{"compound": "zinc blende GeSi", "system": "substitutional beryllium impurity at the germanium site, ordered structure, -2 charge state", "method": "PBEsol", "remark": "from a small supercell, whose images affect the defect strongly", "d_Be–Si (4 nearest Si) [Å]": 2.20, "spring constant along the Be–Si axis for each of the 4 nearest Si atoms [eV/Å²]": 5.9}
{"compound": "InGaZnO4 in the amorphous state", "system": "O atom (bonded to 1 In, 1 Ga and 2 Zn; to 2 In and 2 Zn without the defect; 3.71 Å from the defect) at an O vacancy holding one H (charge -1; as H on metal; the missing O was bonded to 2 In, 1 Ga and 1 Zn; nearest metals In at 2.1 Å, Ga at 2.1 Å, Zn at 2.2 Å, In at 2.3 Å and Zn at 3.3 Å)", "method": "r2SCAN", "remark": "not checked against measurements; a learned potential made the glass; it may ionize in a larger cell; metals trap two of the electrons, and in HSE06 such forms are almost never as stable as charge +1; without the cell's charged background, about 0.2 eV higher per unit of positive charge; with the core hole its sign may differ", "initial-state O 1s binding energy relative to the average for oxygen in the defect-free film [eV]": -0.04, "defect-induced initial-state shift in the O 1s binding energy of the same atom [eV]": -0.24}
{"compound": "silicon (amorphous, hydrogenated, 10 at.% H, cell formula H12Si108)", "system": "reaction Si-H + HF → Si-F + H2 of one molecule with one Si-H bond, at one 1.5 Å bond picked for a low product, with the attacked Si bonded to 1 H and 3 Si, and the leaving H to 1 Si", "method": "r2SCAN+rVV10", "remark": "barely checked against measurements; a learned potential made the glass; some cells of the glass have a lower form; probably about 0.2 eV too low, to judge by coupled cluster on molecules", "transition-state energy relative to the gas-phase molecule and pristine glass [eV]": 1.08}
{"compound": "Si3N4(0001) (β phase) covered by NH2 at 6.0 per nm² and NH at 6.0 per nm²", "system": "etch step (*N)2SiF2 + F2(g) → (*N)SiF3 + *NF (F2 breaking the Si-N back bond; once the site has reacted with 1 HF; the site also has a dative bond to *NH2), surface unit cell of 1.50 nm²", "method": "ωB97M-V//r2SCAN+rVV10", "remark": "not checked against measurements", "energy change from the separated reactants to the product [eV]": -3.27}
{"compound": "gaseous SnCl3I", "system": "name: trichloroiodotin", "method": "CCSD(T)//ωB97X-D3(BJ)", "remark": "not checked against measurements", "VIE [eV]": 10.44, "adiabatic ionisation energy [eV]": 9.91, "adiabatic electron affinity [eV]": 2.53}
{"compound": "pre-reactive complex for the protonolysis reaction Al(CH3)2Cl + HCOOH → Al(HCOO)(CH3)Cl + CH4 in the gas phase", "system": "calculated as a singlet", "method": "ωB97X-D3(BJ)", "H-C internuclear distance for the bond formed in going from reactants to products [Å]": 4.14, "Mayer bond order of the H–C bond formed in the reaction": 0.00}
{"compound": "gaseous [WF5]2", "method": "ωB97M(2)//PBE0-D3(BJ)", "remark": "a ground state's spin is unsure", "spin-state splitting EBS-singlet − E_triplet [kJ/mol]": 0.6}
{"compound": "gaseous InCl2(OPh)⁻", "system": "doublet, anion of: dichloro(phenoxo)indium", "method": "ωB97X-D3(BJ)", "Hirshfeld spin population on the phenoxo ligand": 0.10}
{"compound": "zinc-blende BP", "space_group": "F-43m", "system": "Si on B's site, with the pure elements as reservoirs", "method": "r2SCAN with HSE06 band edges", "remark": "not checked against measurements", "defect formation enthalpy with the Fermi energy at midgap [eV]": 2.02, "equilibrium charge state for a mid-gap Fermi level [e]": 1}
{"compound": "NH2 adsorbed on TiN(111), with a full layer of NH in the places of the next N", "system": "coverage 1.08 per nm², intact", "method": "vdW-DF2", "remark": "not checked against measurements; an idealized termination; at best metastable, as a reacted form is lower in r2SCAN+rVV10; a bond of the surface opens", "adsorption energy (negative if bound) [eV]": -2.22}
{"compound": "fourth transition state in the aqueous oxidation of the Ge-Si bond of Ge(OH)3-SiH3 (a cluster model of SiGe) by H2O2", "system": "3 further explicit waters, etchant at 1 mol/L, multistep oxidation; at this point: Si-O breaks and H transfer", "method": "B3LYP-D4/C-PCM", "Ge–Si_LG distance (LG: leaving group) [Å]": 4.958, "magnitude of the imaginary vibrational frequency [1/cm]": 569}
{"compound": "Er-doped wurtzite GaN with Er on 8.33% of cation sites", "system": "zero stress, one Ga44Er4N48 special quasirandom structure (SQS), single-domain", "method": "LDA", "remark": "not checked against measurements", "piezoelectric constant e33 [C/m²]": 1.11, "piezoelectric constant e31 [C/m²]": -0.52, "piezoelectric constant e15 [C/m²]": -0.32, "effective thin-film piezoelectric coefficient e31,f [C/m²]": -0.89}
{"compound": "Os", "space_group": "P63/mmc", "system": "I2 stacking fault on (0001)", "method": "r2SCAN", "remark": "rough", "expansion normal to the fault plane [Å]": 0.08}
{"compound": "gas-phase reaction CH2Cl2 → CH2Cl + Cl", "method": "r2SCAN-D4//PBE0-D3(BJ)", "BDE at 298 K [kJ/mol]": 313.9}
{"compound": "gas-phase silylation Rh(C2H4)2(acac) + SiH4 → Rh(C2H4)2(SiH3) + Hacac", "system": "Hacac: acetylacetone (enol), acac: acetylacetonate", "method": "r2SCAN-D4//ωB97X-D3(BJ)", "remark": "not checked against measurements", "TS enthalpy at 298 K relative to separated reactants (singlet pathway, step 1 of 2) [kJ/mol]": 14.1}
{"compound": "Y2Ir3Ge5", "space_group": "No. 72", "system": "r2SCAN-optimized geometry with lattice parameters c < a < b", "method": "LAK", "ballistic conductance per unit area across the (001) plane [×10¹⁵ S/m²]": 0.245, "ballistic conductance per unit area across the (100) plane [×10¹⁵ S/m²]": 0.222, "ballistic conductance per unit area across the (010) plane [×10¹⁵ S/m²]": 0.250, "ballistic conductance per unit area across the (110) plane [×10¹⁵ S/m²]": 0.247, "ballistic conductance per unit area across the (101) plane [×10¹⁵ S/m²]": 0.240, "ballistic conductance per unit area across the (011) plane [×10¹⁵ S/m²]": 0.251}
{"compound": "aqueous cleavage of the Si-N bond of Si(OH)3-NHSiH3 (a cluster model of silicon nitride) by water (helped by NH4⁺)", "system": "3 additional explicit H₂O, etchant at 1 mol L⁻¹, associative reaction path", "method": "LC-ωPBE-D3(BJ)/SMD//B3LYP-D4", "remark": "this method missed its lab check; the change with temperature is unreliable; ωB97M-V's Si-N barriers are far below those from measured etch rates", "base-10 logarithm of the per-bond Eyring rate in s⁻¹ at 80 °C and an etchant concentration of 1 mol L⁻¹": 0.7}
{"compound": "SrIrIn4", "space_group": "No. 51", "system": "r2SCAN-relaxed structure, b < c < a", "method": "r2SCAN with spin–orbit coupling + Boltzmann transport with a constant mean free path", "remark": "the same calculation in r2SCAN missed its lab check", "normal Hall coefficient at 295 K (low field along a, negative for n-type conduction) [×10⁻¹⁰ m³/C]": 8.65, "normal Hall coefficient at 295 K (low field along b, negative for n-type conduction) [×10⁻¹⁰ m³/C]": 2.54, "ordinary part of the weak-field Hall coefficient at 295 K for H//c (RH < 0 if electron-like) [×10⁻¹⁰ m³/C]": 7.58, "orientationally averaged weak-field ordinary Hall coefficient at 295 K [×10⁻¹⁰ m³/C]": 6.26}
{"compound": "elemental silicon (Si)", "system": "substitutional sulfur atom neighboring an oxygen interstitial, charge +1, spin 1/2, about C1 symmetry, nucleus: Si with 4 Si at 2.35 to 2.36 Å, 5.78 Å from the atom with the most spin", "method": "HSE06", "remark": "the isotropic part lacks core polarization", "smallest-magnitude principal value of the ²⁹Si hyperfine tensor [MHz]": -25.4, "intermediate-magnitude principal value of the ²⁹Si hyperfine tensor [MHz]": -25.9, "²⁹Si principal hyperfine coupling constant of largest magnitude [MHz]": -31.3}
{"compound": "the reaction BNB* → BN* + B* on Ru(0001)", "method": "rev-vdW-DF2", "remark": "not checked against measurements", "reaction energy E_rxn, non-interacting separate adsorbates [eV]": 0.62}
{"compound": "clean GaAs(110) slab", "system": "O atom (bonded to C, and to Ga of the surface; accepting an H bond from O) of intact adsorbed acetylacetone (enol), adsorbed at an areal density of 0.74/nm²", "method": "HSE06 ΔSCF on r2SCAN+rVV10 geometries", "remark": "not checked against measurements; less sure, as electrons probably drifted into a level that the hole pulls down", "O 1s binding energy minus that of O bonded to C in gaseous acetylacetone [eV]": 0.28}
{"compound": "charge-compensated La/Sc co-doped polar orthorhombic HfO2 (Pca2_1) with La on 3.12% and Sc on 3.12% of cation sites and vacancies on 1.56% of O sites", "system": "relaxed lattice parameters and positions (zero stress), one Hf30LaScO63 SQS, no configurational averaging", "method": "PBEsol", "remark": "not checked against measurements", "bulk modulus K (VRH) [GPa]": 208, "Hill-averaged shear modulus [GPa]": 105}
{"compound": "a-InGaZnO (In:Ga:Zn = 10:1:1)", "system": "O atom (of a hydroxyl; neighbours In at 2.23 Å (which has 6 O), In at 2.35 Å (6 O), In at 2.41 Å (6 O); H at 0.971 Å; 0.97 Å from the defect) at interstitial H (charge +1; as a hydroxyl; nearest metals In at 2.5 Å, In at 2.6 Å, In at 2.6 Å, In at 2.9 Å and In at 3.1 Å)", "method": "r2SCAN with half a core hole", "remark": "such values missed their lab check; a learned potential made the glass", "O K-edge onset energy relative to that of the same atom in the defect-free cell [eV]": 2.19, "centre-of-gravity shift of the O K-edge absorption spectrum with respect to the same atom in the defect-free cell [eV]": 1.48}
{"compound": "chd adsorbed on Si-terminated tetragonal MoSi2(112)", "system": "chd: 1,3-cyclohexadiene", "method": "r2SCAN+rVV10//rev-vdW-DF2", "remark": "the same calculation in rev-vdW-DF2 missed its lab check on binding energies", "free energy of adsorption with harmonic vibrational contributions at 200 °C and 10 Pa [eV]": -0.71, "free energy of adsorption with harmonic vibrational contributions at 300 °C and 10 Pa [eV]": -0.42, "free energy of adsorption with harmonic vibrational contributions at 400 °C and 10 Pa [eV]": -0.13}
{"compound": "gas-phase dissociation Sb(OMe)2⁻ → Sb(OMe)⁻ + OCH3", "method": "ωB97M-V//ωB97X-D3(BJ)", "remark": "not checked against measurements", "ΔE_diss(0 K) [eV]": 2.85}
{"compound": "copper (Cu)", "space_group": "No. 225", "system": "pair of substitutional magnesium (replacing copper) and interstitial nitrogen atoms, 108-site cell, d_pair = 2.00 Å, 4 host neighbors in common, CN(N–Cu) = 5", "method": "r2SCAN", "V_rel(pair) − ΣV_rel(isolated defects) [Å³]": 0.0, "maximum host-atom displacement [Å]": 0.18, "Mg Bader charge [e]": 1.55, "shortest Mg-Cu interatomic distance [Å]": 2.52, "distance of the magnesium atom from its nominal lattice position [Å]": 0.13, "N Bader charge [e]": -1.35}
{"compound": "gas-phase ion-pair dissociation e⁻ + HCO → CO⁺ + H⁻ + e⁻", "method": "r2SCAN-D4//ωB97X-D3(BJ)", "remark": "not checked against measurements", "thermodynamic threshold (T = 0 K) [eV]": 14.10}
{"compound": "zirconium(IV) oxide (ZrO2)", "space_group": "No. 137", "system": "substitutional erbium impurity at the zirconium site", "method": "r2SCAN", "remark": "this charge state isn't settled", "nearest-neighbor Er-O distance (charge state +1) [Å]": 2.15, "erbium displacement from the lattice site in the +1 charge state [Å]": 0.09}
{"compound": "gas-phase reaction TePhCl → TeCl + Ph", "method": "a collision-limit estimate on ωB97M-V//PBE0-D3(BJ)", "remark": "not checked against measurements; spin-orbit coupling is treated only roughly", "upper-bound log10 k(p→∞) at 200 °C, with k in s⁻¹": -10.7, "upper-bound log10 k(p→∞) at 300 °C, with k in s⁻¹": -5.6, "upper-bound log10 k(p→∞) at 400 °C, with k in s⁻¹": -2.1}
{"compound": "molybdenum (Mo)", "space_group": "No. 229", "system": "Sb_Mo at the 71° mixed 1/2⟨111⟩ dislocation, b = 1/2⟨111⟩, line direction ⟨111⟩, slip plane (110), defect spacing of 8.1 Å along the line", "method": "r2SCAN on PBEsol geometries", "remark": "this method missed its lab check in other metals", "dislocation binding energy Eb (Eb > 0 means attraction) [eV]": 1.00}
{"compound": "2×2-reconstructed GaN(0001) surface with N adatoms and H coverage", "system": "neutral Mg atom on Ga's site, surface cell area 1.05 nm²", "method": "rev-vdW-DF2//r2SCAN+rVV10", "remark": "r2SCAN+rVV10 missed its lab check; the polar slab has an unscreened field", "energy change on moving the solute from the fifth to the third atomic layer (negative if favourable) [eV]": -0.52}
{"compound": "monoclinic (P21/c) HfO2 with Ni on 9.38% of the cation sites and compensating vacancies on 4.69% of the O sites", "system": "stress-free, one quasi-random Hf29Ni3O61 cell", "method": "r2SCAN", "remark": "not checked against measurements", "relative energy (polar Pca2_1 phase = 0) [meV per formula unit]": -44.6}